DFT results

gas-phase formation of Si(OCH3)3(SCH3) and CH3OH from Si(OCH3)4 and CH3SH by protonolysis | ωB97X-D3(BJ) | Si-S distance (new bond, first product) 2.11 Å | Si-S Mayer BO (bond formed, product 1) 1.18 | Hirshfeld stockholder charge on the first product's silicon atom 0.47 e | H–O internuclear separation for the new bond in the second-listed product 0.96 Å | BO_Mayer(H–O) of the new bond in product 2 0.98